DFT results

crystal & space group & system & functional & result \\
\hline
Tl2O & - & sheet, two layers, turned 180°, Tl over a deeper Tl & GGA-PBEsol & computed E_g^dir 0.850 eV \\
ordered In0.5Ga0.5Te & - & two-dimensional crystal & HSE06@PBE & computed E_g^dir 2.058 eV \\
orthorhombic Ta2NbTiSi8 & C222, #21 & 1/1 SL & GGA-PBE & density of electronic states g(E) within roughly 0.4 eV on either side of the Fermi level 0.324 states/eV per atom \\
WTe2 & - & two-dimensional crystal & rev-vdW-DF2 & unit-cell edge length a 3.533 Å; average nearest-neighbor distance 2.734 Å; thickness between the outermost atoms 3.642 Å \\